NaBi(SO4)2 (P21/m, monoclinic) / HSE06 / computed band gap E_g: 5.85 eV
MnTi(PO4)2 (R3, rhombohedral) / r²SCAN+U / computed band gap E_g: 1.26 eV
Sb2O2Se (I4/mmm, tetragonal) / HSE06 / computed band gap E_g: 0.59 eV
Yb2Cu3(TeO3)4Cl4 (P-1, triclinic) / HSE06 / computed band gap E_g: 3.39 eV